r²SCAN run on SiC (space group F-43m), Nb on Si's site at the Si core of the Lomer edge dislocation, Burgers vector 1/2⟨110⟩, line along ⟨110⟩, glide plane (001), core structure: 5/7 ring, one defect per 12.3 Å of line (remark: the crystal between the cell's cores is strongly sheared) finished: distance between Nb and its closest neighboring atom at the core, charge +1 = 2.04 Å, Loewdin partial charge of the niobium atom at the dislocation core, for overall defect charge +1 = 1.23 e, lowest-energy site to core center distance (q = +1) = 1.8 Å, excess Voronoi volume, in the undecorated dislocation core, of the lowest-energy site for defect charge +1 = 14.5 %